Calculations on orthorhombic In2TeO6 [Cmce, orthorhombic] with MACE-MPA-0+D3(BJ) (machine-learned potential) (remark: without LO-TO splitting) yield an ω_max(Γ) of 755 1/cm.

Calculations on rock-salt HfN with vdW-DF (remark: without LO-TO splitting) yield an ω_max(Γ) of 464 1/cm.

Calculations on hexagonal CoCuGe [P-62m, hexagonal] with DFT (PBEsol) (remark: without LO-TO splitting) yield an ω_max(Γ) of 295 1/cm.

With DFT (PBEsol), we obtain for tetragonal TiSr3GeO7 [I4mm, tetragonal] (remark: without LO-TO splitting) an ω_max(Γ) of 689 1/cm.

With PET-OMat-S (machine-learned potential), we obtain for LaAu5 [P6/mmm] (remark: without LO-TO splitting) an ω_max(Γ) of 181 1/cm.

Calculations on rhombohedral Pd8PtBa3 [R-3m, rhombohedral] with DFT (PBEsol) (remark: without LO-TO splitting) yield an ω_max(Γ) of 222 1/cm.

Calculations on orthorhombic SnAu2S2Se [Cmc2_1, orthorhombic] with PET-OMAD-S+D3(BJ) (machine-learned potential) (remark: without LO-TO splitting) yield an ω_max(Γ) of 381 1/cm.

Calculations on orthorhombic Cu2V [Immm, orthorhombic] with DFT (PBEsol) (remark: without LO-TO splitting) yield an ω_max(Γ) of 266 1/cm.

With SevenNet-0 (machine-learned potential), we obtain for monoclinic ordered MnTa0.5Nb0.5O4 [P2, monoclinic] (remark: without LO-TO splitting) an ω_max(Γ) of 743 1/cm.

Calculations on Sr2Rh2Fe [Immm] with PET-OMat-S (machine-learned potential) (remark: not the ground state; without LO-TO splitting) yield an ω_max(Γ) of 195 1/cm.

With rVV10, we obtain for monoclinic C28H20N2O2S2 [P2_1/c, monoclinic] (under an applied pressure of 0.5 GPa) (remark: without LO-TO splitting) an ω_max(Γ) of 3157 1/cm.

With DFT-LDA, we obtain for half-Heusler CuMgSb (+3% biaxial (001) strain at constant perpendicular cell length) (remark: without LO-TO splitting) an ω_max(Γ) of 206 1/cm.

With DFT (PBEsol), we obtain for tetragonal NiMoV2 [P4/mmm, tetragonal] (remark: without LO-TO splitting) an ω_max(Γ) of 297 1/cm.

With DFT (PBEsol), we obtain for tetragonal GaPt6Ta [P4/mmm, tetragonal] (remark: without LO-TO splitting) an ω_max(Γ) of 184 1/cm.

With MACE-MPA-0+D3(BJ) (machine-learned potential), we obtain for monoclinic SiIBr2 [C2/m, monoclinic] (remark: without LO-TO splitting) an ω_max(Γ) of 544 1/cm.

With DFT (PBEsol), we obtain for rhombohedral ScLuO3 [R3m, rhombohedral] (remark: without LO-TO splitting) an ω_max(Γ) of 618 1/cm.

Calculations on hexagonal Ni7Si [P-6m2, hexagonal] with DFT (r2SCAN) (remark: doubtful; without LO-TO splitting) yield an ω_max(Γ) of 320 1/cm.

With SevenNet-l3i5 (machine-learned potential), we obtain for GaCdBi2 [Fm-3m] (remark: without LO-TO splitting) an ω_max(Γ) of 76 1/cm.

Calculations on rhombohedral CuCeO3 [R-3c, rhombohedral] with SevenNet-l3i5 (machine-learned potential) (remark: without LO-TO splitting) yield an ω_max(Γ) of 502 1/cm.

Calculations on Ba2LiAg3Al4 [P-4m2] with PET-OMat-S (machine-learned potential) (remark: without LO-TO splitting) yield an ω_max(Γ) of 359 1/cm.

With rVV10, we obtain for orthorhombic IrCrTe [Cmcm, orthorhombic] (remark: without LO-TO splitting) an ω_max(Γ) of 317 1/cm.

With SevenNet-0+D3(BJ) (machine-learned potential), we obtain for monoclinic TiSrAs2O8 [C2/c, monoclinic] (remark: without LO-TO splitting) an ω_max(Γ) of 901 1/cm.

With MACE-MPA-0 (machine-learned potential), we obtain for La3AgN3 [P4/mmm] (remark: without LO-TO splitting) an ω_max(Γ) of 423 1/cm.

Calculations on orthorhombic TaTi2Ge3 [Cmmm, orthorhombic] with PET-MAD-S 1.6 (machine-learned potential) (remark: without LO-TO splitting) yield an ω_max(Γ) of 298 1/cm.

With MACE-MPA-0 (machine-learned potential), we obtain for tetragonal Ga2Sc4O [I4/mmm, tetragonal] (remark: without LO-TO splitting) an ω_max(Γ) of 481 1/cm.

With EAM (force field), we obtain for hcp Ru (remark: without LO-TO splitting) an ω_max(Γ) of 318 1/cm.

With DFT (PBEsol), we obtain for hexagonal BiAuMg [P6_3/mmc, hexagonal] (remark: without LO-TO splitting) an ω_max(Γ) of 263 1/cm.

With PET-OMAD-S (machine-learned potential), we obtain for monoclinic Al4NP2As [Pm, monoclinic] (remark: without LO-TO splitting) an ω_max(Γ) of 613 1/cm.

Calculations on tetragonal GaFeV [I4mm, tetragonal] with DFT (PBEsol) (remark: without LO-TO splitting) yield an ω_max(Γ) of 362 1/cm.

Calculations on monoclinic BiYCs2S4 [P2/m, monoclinic] with DFT (PBEsol) (remark: without LO-TO splitting) yield an ω_max(Γ) of 260 1/cm.

With PET-MAD-S 1.6 (machine-learned potential), we obtain for rhombohedral Sn7S6Se [R-3, rhombohedral] (remark: without LO-TO splitting) an ω_max(Γ) of 193 1/cm.

Calculations on monoclinic C2H8IN [C2/m, monoclinic] (under an applied pressure of 1.5 GPa) with HSE06+D3(BJ) (remark: without LO-TO splitting) yield an ω_max(Γ) of 3188 1/cm.